Relaxed structures from a DFT study of these cases:
- the reaction La(tfac)2* + Htfac(g) → La(tfac)3* + H* (on O) (tfac = trifluoroacetylacetonate) at a top La atom (originally bonded to 6 O) on bare hexagonal La2O3(0001)
- the reaction La(tfac)3* + 3 H* (on O) → La vacancy holding 3 H + La(tfac)3(g) (tfac = trifluoroacetylacetonate) at a top La atom (originally bonded to 6 O) on bare hexagonal La2O3(0001)
- the reaction La* + 3 Htfac(g) → La vacancy holding 3 H + La(tfac)3(g) (tfac = trifluoroacetylacetonate) at a top La atom (originally bonded to 6 O) on bare hexagonal La2O3(0001)
- the etch reaction 1/2 La2O3(s) + 3 Htfac(g) → La(tfac)3(g) + 1.5 H2O(g) (tfac = trifluoroacetylacetonate) of bulk La2O3 (P-3m1)
- a top La atom (originally bonded to 6 O) carrying 2 tfac (the surface has 2 H on its O atoms; tfac = trifluoroacetylacetonate) on bare hexagonal La2O3(0001)
- a top La atom (originally bonded to 6 O) carrying 3 tfac (the surface has 3 H on its O atoms; tfac = trifluoroacetylacetonate) on bare hexagonal La2O3(0001)

They can include metastable forms and reference structures, such as a clean host or a free molecule. Learned potentials proposed many of the starting structures, and made any amorphous part.

A slab (C15F9H15La36O60), relaxed in r2SCAN+rVV10 with the first 45 atoms held:
135
Lattice="11.7859 0 0 -5.893 10.2069 0 0 0 30" pbc="T T F"
O 1.963 1.134 6
O 5.891 1.134 6
O 9.82 1.134 6
O -0.001 4.536 6
O 3.927 4.536 6
O 7.856 4.536 6
O -1.966 7.938 6
O 1.963 7.938 6
O 5.891 7.938 6
La -0.001 2.267 6.603
La 3.928 2.267 6.603
La 7.856 2.267 6.603
La -1.965 5.67 6.603
La 1.963 5.67 6.603
La 5.892 5.67 6.603
La -3.93 9.072 6.603
La -0.001 9.072 6.603
La 3.928 9.072 6.603
O 3.926 0 8.106
O 7.855 0 8.106
O 11.784 0 8.106
O 1.962 3.402 8.106
O 5.891 3.402 8.106
O 9.819 3.402 8.106
O -0.002 6.805 8.106
O 3.926 6.805 8.106
O 7.855 6.805 8.106
La 1.96 1.131 9.585
La 5.888 1.131 9.585
La 9.817 1.131 9.585
La -0.005 4.533 9.585
La 3.924 4.533 9.585
La 7.853 4.533 9.585
La -1.969 7.936 9.585
La 1.96 7.936 9.585
La 5.888 7.936 9.585
O -0.004 2.265 10.241
O 3.924 2.265 10.241
O 7.853 2.265 10.241
O -1.968 5.668 10.241
O 1.96 5.668 10.241
O 5.889 5.668 10.241
O -3.933 9.07 10.241
O -0.004 9.07 10.241
O 3.924 9.07 10.241
O 1.891 1.146 12.004
O -0.032 4.455 12.038
O 3.963 4.58 11.983
O -1.888 7.987 11.989
O 5.95 1.085 12.12
O 7.788 4.562 12.075
O 5.863 7.867 12.111
O 1.968 7.993 12.125
O 9.794 1.119 12.303
La 3.861 2.272 12.691
La 7.824 2.348 12.741
La 1.925 5.593 12.721
La 5.864 5.629 12.727
La -1.977 5.703 12.691
La 3.982 9.034 12.729
La -3.901 9.07 12.706
La -0.019 9.052 12.704
La 0.053 2.276 12.824
O 2.263 3.503 14.141
O -3.519 7.043 14.138
O -5.61 9.991 14.223
O 5.484 3.213 14.251
O -2.075 3.83 14.284
O 3.674 0.227 14.376
O -0.015 6.451 14.398
O 3.246 6.414 14.51
O 7.795 1.846 15.08
O 3.624 9.109 15.133
O 0.351 9.238 15.113
O 5.982 5.805 15.302
O 0 2.35 15.522
La 4.021 4.494 15.613
La 5.715 1.207 15.747
La 7.838 4.456 15.731
La -1.974 7.922 15.731
La 5.91 8.086 15.749
La 1.814 0.919 15.844
La 9.856 1.079 15.816
La -0.338 4.597 15.768
La 1.923 7.786 15.874
O -3.878 8.877 16.474
O -2.211 5.694 16.557
O 3.501 2.365 16.833
O 6.111 3.39 17.183
O 1.85 5.135 17.248
O 5.545 10.183 17.277
O 4.048 6.928 17.411
O 9.204 2.815 17.572
O -0.064 7.356 17.586
O -1.257 9.94 17.645
O 2.282 10.196 17.601
H 3.936 2.343 17.69
H 6.061 3.364 18.143
H 5.839 9.956 18.162
C 2.312 4.687 18.337
H 0.847 3.107 18.402
F 6.551 6.76 18.421
C 4.24 6.248 18.455
C 8.749 2.761 18.748
C -0.679 7.229 18.678
C -1.75 9.439 18.686
C 8.208 0.317 18.815
F 2.17 0.541 18.911
H 8.806 4.901 18.87
C 3.49 5.188 18.947
C 1.61 3.562 19.037
H -0.516 5.14 18.985
C 5.481 6.687 19.247
C -1.62 8.153 19.177
H 2.33 2.803 19.323
F 2.137 8.182 19.253
C 8.39 1.564 19.403
C 3.322 0.208 19.54
C 8.618 4.046 19.522
C -0.35 6.058 19.549
F 4.017 1.357 19.725
H 0.707 6.119 19.812
F 5.299 7.913 19.76
C 2.069 9.391 19.835
H 3.82 4.713 19.86
H 1.146 3.918 19.959
H 7.631 4.125 19.981
H -2.117 7.913 20.104
H 9.344 4.051 20.34
F 5.811 5.868 20.256
F 0.85 9.494 20.407
H 8.219 1.625 20.471
H -0.945 6.033 20.459
F -2.91 9.963 20.75
F 2.968 9.402 20.833

A slab (C15F9H15La36O60), relaxed in r2SCAN+rVV10 with the first 45 atoms held:
135
Lattice="11.7859 0 0 -5.893 10.2069 0 0 0 30" pbc="T T F"
O 1.963 1.134 6
O 5.891 1.134 6
O 9.82 1.134 6
O -0.001 4.536 6
O 3.927 4.536 6
O 7.856 4.536 6
O -1.966 7.938 6
O 1.963 7.938 6
O 5.891 7.938 6
La -0.001 2.267 6.603
La 3.928 2.267 6.603
La 7.856 2.267 6.603
La -1.965 5.67 6.603
La 1.963 5.67 6.603
La 5.892 5.67 6.603
La -3.93 9.072 6.603
La -0.001 9.072 6.603
La 3.928 9.072 6.603
O 3.926 0 8.106
O 7.855 0 8.106
O 11.784 0 8.106
O 1.962 3.402 8.106
O 5.891 3.402 8.106
O 9.819 3.402 8.106
O -0.002 6.805 8.106
O 3.926 6.805 8.106
O 7.855 6.805 8.106
La 1.96 1.131 9.585
La 5.888 1.131 9.585
La 9.817 1.131 9.585
La -0.005 4.533 9.585
La 3.924 4.533 9.585
La 7.853 4.533 9.585
La -1.969 7.936 9.585
La 1.96 7.936 9.585
La 5.888 7.936 9.585
O -0.004 2.265 10.241
O 3.924 2.265 10.241
O 7.853 2.265 10.241
O -1.968 5.668 10.241
O 1.96 5.668 10.241
O 5.889 5.668 10.241
O -3.933 9.07 10.241
O -0.004 9.07 10.241
O 3.924 9.07 10.241
O 1.891 1.146 12.004
O -0.031 4.454 12.038
O 3.963 4.58 11.982
O -1.888 7.987 11.988
O 5.949 1.085 12.12
O 7.788 4.561 12.074
O 5.863 7.867 12.11
O 1.968 7.993 12.125
O 9.794 1.119 12.306
La 3.86 2.272 12.691
La 7.823 2.348 12.741
La 1.925 5.593 12.721
La 5.864 5.628 12.727
La -1.977 5.703 12.69
La 3.982 9.034 12.729
La -3.901 9.07 12.706
La -0.019 9.052 12.704
La 0.053 2.276 12.825
O 2.263 3.504 14.14
O -3.516 7.04 14.138
O -5.611 9.99 14.223
O 5.481 3.211 14.252
O -2.074 3.831 14.285
O 3.67 0.223 14.377
O -0.013 6.454 14.4
O 3.247 6.416 14.509
O 7.794 1.849 15.08
O 3.622 9.111 15.133
O 0.35 9.241 15.113
O 5.982 5.806 15.298
O 0 2.35 15.522
La 4.021 4.494 15.613
La 7.84 4.46 15.731
La -1.974 7.924 15.731
La 5.907 8.086 15.749
La 1.814 0.917 15.846
La 9.855 1.08 15.815
La 5.715 1.209 15.75
La -0.338 4.597 15.768
La 1.921 7.786 15.872
O -3.881 8.875 16.474
O -2.208 5.695 16.559
O 3.498 2.368 16.834
O 6.112 3.393 17.183
O 1.848 5.14 17.251
O 5.542 10.182 17.277
O 4.049 6.928 17.411
O 9.204 2.817 17.573
O -0.064 7.362 17.588
O -1.266 9.943 17.644
O 2.277 10.197 17.599
H 3.93 2.34 17.692
H 6.059 3.369 18.143
H 5.833 9.957 18.164
C 2.311 4.689 18.338
H 0.844 3.11 18.402
F 6.554 6.75 18.418
C 4.241 6.246 18.454
C 8.752 2.761 18.749
C -0.677 7.234 18.68
C -1.756 9.441 18.687
C 8.208 0.317 18.813
F 2.164 0.544 18.908
H 8.809 4.9 18.875
C 3.491 5.187 18.947
C 1.608 3.564 19.037
H -0.512 5.146 18.987
C 5.485 6.682 19.245
C -1.622 8.155 19.178
F 2.14 8.181 19.248
H 2.327 2.805 19.323
C 8.393 1.563 19.403
C 3.314 0.208 19.54
C 8.626 4.044 19.527
C -0.346 6.065 19.551
F 4.009 1.357 19.729
H 0.712 6.126 19.812
F 5.308 7.91 19.755
C 2.072 9.389 19.832
H 3.822 4.71 19.858
H 1.144 3.921 19.958
H 7.644 4.122 19.995
H -2.117 7.914 20.105
H 9.36 4.048 20.338
F 5.813 5.864 20.255
F 0.854 9.49 20.406
H 8.225 1.622 20.472
H -0.939 6.039 20.462
F -2.922 9.962 20.748
F 2.973 9.399 20.828

A slab (C15F9H15La36O60), relaxed in r2SCAN+rVV10 with the first 45 atoms held:
135
Lattice="11.7859 0 0 -5.893 10.2069 0 0 0 30" pbc="T T F"
O 1.963 1.134 6
O 5.891 1.134 6
O 9.82 1.134 6
O -0.001 4.536 6
O 3.927 4.536 6
O 7.856 4.536 6
O -1.966 7.938 6
O 1.963 7.938 6
O 5.891 7.938 6
La -0.001 2.267 6.603
La 3.928 2.267 6.603
La 7.856 2.267 6.603
La -1.965 5.67 6.603
La 1.963 5.67 6.603
La 5.892 5.67 6.603
La -3.93 9.072 6.603
La -0.001 9.072 6.603
La 3.928 9.072 6.603
O 3.926 0 8.106
O 7.855 0 8.106
O 11.784 0 8.106
O 1.962 3.402 8.106
O 5.891 3.402 8.106
O 9.819 3.402 8.106
O -0.002 6.805 8.106
O 3.926 6.805 8.106
O 7.855 6.805 8.106
La 1.96 1.131 9.585
La 5.888 1.131 9.585
La 9.817 1.131 9.585
La -0.005 4.533 9.585
La 3.924 4.533 9.585
La 7.853 4.533 9.585
La -1.969 7.936 9.585
La 1.96 7.936 9.585
La 5.888 7.936 9.585
O -0.004 2.265 10.241
O 3.924 2.265 10.241
O 7.853 2.265 10.241
O -1.968 5.668 10.241
O 1.96 5.668 10.241
O 5.889 5.668 10.241
O -3.933 9.07 10.241
O -0.004 9.07 10.241
O 3.924 9.07 10.241
O 1.893 1.145 12.001
O -0.031 4.453 12.035
O 3.96 4.585 11.988
O -1.89 7.989 11.99
O 5.954 1.082 12.12
O 7.787 4.562 12.072
O 5.859 7.869 12.112
O 1.97 7.987 12.125
O 9.796 1.119 12.296
La 3.865 2.27 12.691
La 7.825 2.349 12.741
La 1.919 5.59 12.721
La 5.867 5.627 12.726
La -1.976 5.704 12.694
La -0.018 9.049 12.705
La 3.981 9.039 12.727
La -3.902 9.07 12.702
La 0.056 2.275 12.82
O 2.265 3.477 14.14
O -3.532 7.047 14.139
O 5.495 3.219 14.245
O -5.607 10.004 14.22
O -2.083 3.833 14.286
O 3.687 0.233 14.37
O -0.055 6.447 14.388
O 3.196 6.391 14.544
O 7.798 1.832 15.075
O 3.641 9.095 15.135
O 0.356 9.23 15.113
O 5.967 5.811 15.298
O -0.007 2.362 15.532
La 4.017 4.487 15.617
La 5.717 1.201 15.742
La 7.828 4.455 15.725
La -1.973 7.921 15.727
La 1.816 0.935 15.829
La 9.861 1.076 15.817
La -0.348 4.607 15.78
La 5.924 8.092 15.752
La 1.929 7.792 15.897
O -3.866 8.894 16.471
O -2.229 5.692 16.56
O 3.51 2.352 16.838
O 6.112 3.389 17.179
O 1.856 5.117 17.27
O 5.551 10.186 17.279
O 4.051 6.926 17.42
O 9.197 2.807 17.573
O -0.073 7.314 17.573
O 2.288 10.183 17.593
H 3.943 2.334 17.696
O -1.214 9.924 17.65
H 6.055 3.359 18.138
H 5.858 9.964 18.161
H 0.888 3.073 18.422
C 2.327 4.675 18.357
F 6.562 6.748 18.416
C 4.249 6.246 18.463
C 8.732 2.751 18.744
C -0.686 7.196 18.668
C -1.713 9.429 18.691
C 8.2 0.305 18.808
F 2.211 0.53 18.939
H 8.784 4.891 18.87
H -0.525 5.101 18.967
C 3.505 5.184 18.961
C 1.635 3.546 19.062
C 5.494 6.69 19.247
C -1.605 8.137 19.175
F 2.098 8.171 19.235
C 8.369 1.553 19.397
H 2.361 2.803 19.371
C 3.375 0.207 19.549
C 8.587 4.035 19.517
C -0.374 6.019 19.536
F 4.071 1.359 19.709
F 5.319 7.923 19.744
H 0.678 6.082 19.821
C 2.062 9.378 19.826
H 3.843 4.712 19.873
H 1.151 3.908 19.971
H 7.594 4.111 19.962
H -2.102 7.903 20.103
H 9.3 4.039 20.347
F 5.824 5.883 20.265
H -0.985 5.988 20.435
F 0.861 9.497 20.427
H 8.186 1.614 20.463
F 2.985 9.368 20.802
F -2.831 9.975 20.771

A slab (C15F9H15La36O60), relaxed in r2SCAN+rVV10 with the first 45 atoms held:
135
Lattice="11.7859 0 0 -5.893 10.2069 0 0 0 30" pbc="T T F"
O 1.963 1.134 6
O 5.891 1.134 6
O 9.82 1.134 6
O -0.001 4.536 6
O 3.927 4.536 6
O 7.856 4.536 6
O -1.966 7.938 6
O 1.963 7.938 6
O 5.891 7.938 6
La -0.001 2.267 6.603
La 3.928 2.267 6.603
La 7.856 2.267 6.603
La -1.965 5.67 6.603
La 1.963 5.67 6.603
La 5.892 5.67 6.603
La -3.93 9.072 6.603
La -0.001 9.072 6.603
La 3.928 9.072 6.603
O 3.926 0 8.106
O 7.855 0 8.106
O 11.784 0 8.106
O 1.962 3.402 8.106
O 5.891 3.402 8.106
O 9.819 3.402 8.106
O -0.002 6.805 8.106
O 3.926 6.805 8.106
O 7.855 6.805 8.106
La 1.96 1.131 9.585
La 5.888 1.131 9.585
La 9.817 1.131 9.585
La -0.005 4.533 9.585
La 3.924 4.533 9.585
La 7.853 4.533 9.585
La -1.969 7.936 9.585
La 1.96 7.936 9.585
La 5.888 7.936 9.585
O -0.004 2.265 10.241
O 3.924 2.265 10.241
O 7.853 2.265 10.241
O -1.968 5.668 10.241
O 1.96 5.668 10.241
O 5.889 5.668 10.241
O -3.933 9.07 10.241
O -0.004 9.07 10.241
O 3.924 9.07 10.241
O 1.893 1.146 12.001
O -0.032 4.453 12.036
O 3.96 4.586 11.988
O -1.891 7.989 11.99
O 5.954 1.082 12.12
O 7.786 4.562 12.072
O 5.859 7.87 12.111
O 1.971 7.986 12.125
O 9.796 1.119 12.296
La 3.865 2.27 12.691
La 7.825 2.349 12.741
La 1.919 5.59 12.72
La 5.867 5.627 12.726
La -1.976 5.704 12.695
La -0.018 9.049 12.706
La 3.981 9.039 12.727
La -3.902 9.07 12.702
La 0.056 2.275 12.82
O 2.265 3.476 14.139
O -3.533 7.048 14.14
O 5.495 3.219 14.246
O -5.607 10.004 14.221
O -2.084 3.833 14.286
O 3.686 0.232 14.37
O -0.057 6.447 14.388
O 3.194 6.391 14.544
O 7.799 1.831 15.076
O 3.643 9.095 15.136
O 0.357 9.23 15.112
O 5.966 5.811 15.298
O -0.008 2.362 15.531
La 4.017 4.487 15.617
La 5.717 1.2 15.741
La 7.827 4.454 15.726
La -1.973 7.921 15.727
La 1.816 0.935 15.829
La 9.862 1.075 15.819
La -0.349 4.607 15.78
La 5.924 8.092 15.751
La 1.93 7.792 15.898
O -3.866 8.894 16.472
O -2.23 5.691 16.561
O 3.511 2.351 16.838
O 6.112 3.388 17.179
O 1.855 5.115 17.27
O 5.554 10.188 17.279
O 4.048 6.927 17.42
O 9.196 2.803 17.576
O -0.074 7.309 17.572
O -1.208 9.922 17.65
O 2.292 10.176 17.596
H 3.944 2.335 17.695
H 6.055 3.358 18.138
H 5.863 9.962 18.16
H 0.889 3.071 18.422
C 2.327 4.673 18.357
F 6.561 6.745 18.412
C 4.247 6.247 18.462
C 8.728 2.748 18.745
C -0.686 7.192 18.667
C -1.705 9.429 18.692
C 8.199 0.3 18.81
F 2.219 0.528 18.946
H 8.778 4.887 18.872
H -0.529 5.096 18.962
C 3.505 5.183 18.96
C 1.636 3.544 19.063
C 5.494 6.689 19.245
C -1.6 8.137 19.177
F 2.087 8.167 19.242
C 8.365 1.549 19.398
H 2.363 2.801 19.371
C 8.582 4.031 19.519
C -0.379 6.012 19.533
C 3.386 0.209 19.552
F 4.082 1.363 19.704
F 5.322 7.923 19.742
H 0.672 6.074 19.821
C 2.06 9.375 19.831
H 3.844 4.711 19.871
H 1.151 3.906 19.972
H 7.589 4.106 19.964
H -2.096 7.904 20.106
H 9.296 4.035 20.348
F 5.825 5.882 20.262
H -0.993 5.982 20.43
F 0.862 9.501 20.438
H 8.178 1.611 20.463
F 2.988 9.362 20.802
F -2.813 9.981 20.777
